Simulation summary

According to r2SCAN meta-GGA, LiCaZnSiC$_6$ (P3m1, trigonal) has a magnetic moment of 0.00 Bohr magnetons per atom.